First-principles data

Task: estimate the PBE result for LaScNb2O8 in C2.
Answer: mean distance from the Sc site to its 8 nearest neighbours 2.312 Å

Q: What does PBE+rVV10L give for Ga1 S2 Tl1 in P6̄m2 (remark: doubtful: it includes the strain energy of another functional's geometry)?
A: The formation energy is -0.4 eV/atom.

Q: What does PW91 give for Hg1 Se1 Te1 Zn1 in P3m1 (remark: doubtful: it includes the strain energy of another functional's geometry)?
A: The formation energy is -0.3 eV/atom.

Q: What does PBEsol give for GaAl2As3 in P3m1 (remark: without LO-TO splitting)?
A: The highest zone-center phonon is 369 cm-1.

Q: What does SevenNet-0 (machine-learned potential) give for Fe4 La1 Sc1 in F4̄3m?
A: The lowest optical phonon at the zone centre (negative if imaginary) is 90.70 cm⁻¹.

Task: estimate the PBE result for Ge1 Mg1 O2 in P4/nmm (remark: doubtful: it includes the strain energy of another functional's geometry).
Answer: formation energy -1.7 eV/atom

Task: estimate the PBEsol result for Au1 Cu1 Hf2 Zr2 in C2/m (-1.5% isotropic strain within the (010) plane).
Answer: lattice constant a 11.51 Å, lattice constant b 3.258 Å, lattice constant c 6.325 Å, density 11.64 g/cm³, mean distance to the nearest neighbour 2.852 Å and shortest distance from Zr to its first shell of neighbours 2.835 Å

Task: estimate the revTPSS result for HFeO2 in P-1 (at 4 GPa) (remark: doubtful).
Answer: electron effective mass 6.10 m_e